We ran LAK ΔSCF on r2SCAN geometries on an O atom (neighbours Ga at 1.85 Å (which has 4 O), Ga at 1.87 Å (5 O), Zn at 1.98 Å (4 O); 3.85 Å from the defect) at interstitial H (charge -1; as H on metal; nearest metals Ga at 1.6 Å, Ga at 2.0 Å, Ga at 2.5 Å, Ga at 3.1 Å and Zn at 3.4 Å) in amorphous Ga-Zn oxide (Ga:Zn = 2:1) (remark: not checked against measurements; a learned potential made the glass; usually not the lowest form at this charge; without the cell's charged background, about 0.2 eV higher per unit of positive charge) and found that its XPS chemical shift ΔE_b of the O 1s level relative to its mean in the defect-free film is -0.36 eV.
We ran LDA on antipolar orthorhombic (Pbca) ZrO2 with Sn on 6.25% of the cation sites (clamped to the polar phase's (111) plane at 0% biaxial strain, in its own lowest orientation, one quasi-random Zr30Sn2O64 cell) (remark: not checked against measurements) and found that its total energy difference with respect to the Pca2_1 ferroelectric film is -11.9 meV per formula unit.
We ran rev-vdW-DF2 on the reaction of adsorbed Al(C₂H₅)₃ with adsorbed CuI to form adsorbed Al(C₂H₅)₃I and an adsorbed copper atom on Al/Cu-terminated η2-CuAl(001), with cell axes ordered b < c < a (remark: this method missed its lab check; only an estimate, as no saddle converged; the top lies below the separated reactants or products) and found that its energy barrier measured from the isolated adsorbed reactants is 0.58 eV.
We ran r2SCAN+rVV10 on the reaction Ge-Se + HBr → Ge-Br + H-Se of one molecule with one Ge-Se bond in GeSe₂ with an amorphous structure (one typical bond, r = 2.65 Å, θ(Ge–Se–Ge) = 97°/105° to it, nearest neighbors of attacked Ge: 3 Se, of leaving Se: 3 Ge) (remark: a learned potential made the glass; the attacked bond doesn't fully break) and found that its ΔZPE‡ relative to the separated gas molecule and glass host is 0.02 eV and its ΔE_ZPE for the reaction (starting from the free gas and the empty glass) is 0.05 eV.
We ran ωB97X-D3(BJ) on an intermediate of the gas-phase ligand exchange Ti(N(CH3)2)2Cl2 + Al(CH3)3 → Ti(N(CH3)2)2(CH3)Cl + Al(CH3)2Cl (singlet, with both the old and the new bonds) and found that its separation of the aluminum and chlorine atoms between which the reaction forms a bond is 2.24 Å and its Mayer bond order of the Al–Cl bond formed in the reaction is 0.65.
When the band of the C-H stretch of CH3 bonded to C (the lower in wavenumber of 2 such; one mode per cell) at the reacting site before the step Et* + H* → C2H6 (earlier: C2H6 dissociates at a bond to H) on adsorbate-free Rh(111) (cell area 1.0 nm²) is calculated with r2SCAN+rVV10 (remark: such values missed their lab check in r2SCAN+rVV10), the harmonic vibrational frequency is 2760 1/cm, the anharmonic frequency (Morse estimate) is 2630 1/cm and the ω_harm (D in place of H) is 2013 1/cm.
When a surface Si atom (bonded to 3 Si, and to C of the adsorbate; 1.4 Å below the adsorbate-free surface's top heavy atom) beside reacted AlEt3 (split into C4H10AlF (with F from the slab, on F) and C2H5 (on Si)) on fluorine-passivated Si(100)-2×1 surface with a single F on every dimer atom (coverage 0.85 × 10¹⁴ cm⁻²) is calculated with r2SCAN+rVV10 (remark: other products may be lower), the minimum Si–Si bond length is 2.35 Å, the d_max(Si–Si) is 2.41 Å and the Si–C bond length to the adsorbate is 1.89 Å.
We ran r2SCAN on the C vacancy at the 90° Shockley partial in C (space group #227) (Burgers vector 1/6⟨112⟩, line along ⟨110⟩, glide plane (111), core structure: glide set, with the double-period reconstruction, one defect per 10.1 Å of line) (remark: this method missed its lab check in Si) and found that its binding energy to the dislocation (positive = attractive) at a Fermi level 0.01 eV above the VBM is 2.75 eV and its binding energy to the dislocation (positive = attractive) at a Fermi level 3.88 eV above the VBM is 3.03 eV.
We ran LAK on r2SCAN geometries on an O atom (bonded to 1 Ga and 2 Zn; 3.56 Å from the defect) at interstitial H (charge -1; as a hydroxyl; nearest metals Zn at 2.4 Å, Zn at 2.4 Å, Zn at 2.4 Å, Ga at 2.6 Å and In at 2.7 Å) in a-InGaZnO (In:Ga:Zn = 1:3:2) (remark: such values missed their lab check; a learned potential made the glass; metals trap two of the electrons, and in HSE06 such forms are almost never as stable as charge +1; includes a lasting rearrangement of the glass) and found that its ¹⁷O NMR quadrupolar coupling parameter C_Q is 4.49 MHz.
When an ordered monolayer of the carboxylic acid C7H6O2 (R-COOH → RCOO* + ½ H2, R = phenyl) on bare CoSi2(111), ending in a Si-Co-Si trilayer (packing density 3.28 molecules/nm², 2 per supercell) is calculated with BEEF-vdW on rev-vdW-DF2 geometries (remark: not checked against measurements), the average reaction energy per adsorbate (uncoated surface and gas as reference, negative = favourable) is -1.14 eV and the work function of the bare surface is 5.37 eV.
We ran DD-r2SCAN on Pd on Ti's site in tetragonal SrTiO3 (space group I4/mcm) (net spin 1 μB at charge -1 and 2 μB at charge -2) (remark: depends on the cell's size; may include a distortion of the host itself; such values missed their lab check) and found that its structural relaxation energy of the q = -1 state from the atomic positions of the q = -2 state is 1.17 eV, its dimensionless Huang–Rhys coupling constant S for the defect relaxing in charge state -1 from its charge -2 geometry is 26, its effective phonon energy at charge -1, -1/-2 configuration coordinate is 39 meV, its structural relaxation energy of the q = -2 state from the atomic positions of the q = -1 state is 1.24 eV, its dimensionless Huang–Rhys coupling constant S for the defect relaxing in charge state -2 from its charge -1 geometry is 27 and its effective phonon energy at charge -2, -1/-2 configuration coordinate is 40 meV.
We ran B3LYP-D4/C-PCM on the second intermediate in the aqueous cleavage of the Ge-O bond of Ge(OGeH3)(OH)2-OGeH3 (a cluster model of GeO2) by H3PO4 (3 further explicit waters, etchant at 1 mol/L, associative path; at this point: adduct) and found that its germanium–oxygen separation along the bond to the leaving group is 1.963 Å.